Computed values

Calculations on Ba6Pt2HI3 (C2/m, monoclinic) with r2SCAN+rVV10 yield a formation energy of -1.21 eV per atom. Calculations on Ta4Au2CN (P-3m1, trigonal) with DFT-r2SCAN yield a formation energy of -0.55 eV per atom. With r2SCAN+rVV10, we obtain for C24H42As2Br2Pd (P-1, triclinic) a formation energy of -0.09 eV per atom. With DFT-r2SCAN, we obtain for Sc4RuPd2In (R-3m, rhombohedral) a formation energy of -0.74 eV per atom.